At the HSE06 level, tetragonal CoFeSi2Sr (I-4m2) (+0.75% biaxial strain in the (001) plane) shows a volume of 16.8 Å³ per atom.